DFT results

MoPd4 (I4/m), biaxially strained by +2% in the (001) plane by MEAM (force field) -> ΔE vs. the undeformed cell 5.567 meV atom⁻¹, mean in-plane stress σ∥ (positive = tensile) 2.819 GPa
TiW2Mo4Al (R3m), uniaxial strain ∥ [0001]: +1% by EAM (force field) -> ΔE vs. the undeformed cell 1.256 meV atom⁻¹, applied uniaxial stress (σ > 0 for tension) 2.455 GPa
rock-salt YSe (Fm-3m), +1.6% uniaxial strain along [001] by SevenNet-l3i5 (machine-learned potential) -> ΔE vs. the undeformed cell 3.054 meV atom⁻¹, applied uniaxial stress (σ > 0 for tension) 2.466 GPa
Co3Ni3Ge2Si4 (Pm), +3.38% shear strain between [100] and [010] by MACE-MPA-0 (machine-learned potential) -> ΔE vs. the undeformed cell 3.931 meV atom⁻¹, tangential stress 3.111 GPa
In6N2P3Sb (Pm), biaxially strained by -0.5% in the (010) plane by PET-OMat-S (machine-learned potential) -> ΔE vs. the undeformed cell 0.429 meV atom⁻¹, mean in-plane stress σ∥ (positive = tensile) -0.590 GPa
Ca3ScAu4 (P4/mmm), biaxially strained by -1.5% in the (001) plane by PET-MAD-S 1.6 (machine-learned potential) -> ΔE vs. the undeformed cell 3.110 meV atom⁻¹, mean in-plane stress σ∥ (positive = tensile) -1.481 GPa
strontium stannate (Imma), uniaxial strain ∥ [010]: +3.6% by MACE-MPA-0 (machine-learned potential) -> ΔE vs. the undeformed cell 9.836 meV atom⁻¹, applied uniaxial stress (σ > 0 for tension) 6.096 GPa
LaY2O4 (Cmcm), biaxially strained by -1.5% in the (001) plane by HSE06 -> ΔE vs. the undeformed cell 5.948 meV atom⁻¹, mean in-plane stress σ∥ (positive = tensile) -4.296 GPa
Ag3LaGa2O6 (C2/m), uniaxial strain ∥ [100]: -2% by PET-OMat-S (machine-learned potential) -> ΔE vs. the undeformed cell 2.252 meV atom⁻¹, applied uniaxial stress (σ > 0 for tension) -2.481 GPa
V6MoFe (P4/mmm), +2.4% equibiaxial strain in (001), other strain components zero by PET-OMat-S (machine-learned potential) -> ΔE vs. the undeformed cell 20.23 meV atom⁻¹, mean in-plane stress σ∥ (positive = tensile) 9.685 GPa
Si2H7NS (Cc), biaxially strained by +1.5% in the (001) plane by rVV10 -> ΔE vs. the undeformed cell 0.573 meV atom⁻¹, mean in-plane stress σ∥ (positive = tensile) 0.465 GPa
C4H8N10O8 (P-1), biaxially strained by +1.5% in the (001) plane by r²SCAN+D3(BJ) -> ΔE vs. the undeformed cell 0.442 meV atom⁻¹, mean in-plane stress σ∥ (positive = tensile) 0.544 GPa
Ge3As2Sb (C2/m), biaxially strained by +3% in the (001) plane by PBEsol+D3 (remark: doubtful: it relaxed to a cell whose proportions differ from the given one's by over 8%) -> ΔE vs. the undeformed cell 16.43 meV atom⁻¹, mean in-plane stress σ∥ (positive = tensile) 3.339 GPa
SrCaNi8Sn4 (I422), +2.4% biaxial strain in the (110) plane by PET-OMat-S (machine-learned potential) -> ΔE vs. the undeformed cell 5.957 meV atom⁻¹, mean in-plane stress σ∥ (positive = tensile) 2.410 GPa
Cr2Ir (Cmcm), +3% biaxial strain in the (001) plane, other dimensions held by r²SCAN (remark: doubtful) -> ΔE vs. the undeformed cell 38.80 meV atom⁻¹
Ni2Co7 (Immm), +2% biaxial strain in the (100) plane, other dimensions held by MEAM (force field) -> ΔE vs. the undeformed cell 11.91 meV atom⁻¹, mean in-plane stress σ∥ (positive = tensile) 8.225 GPa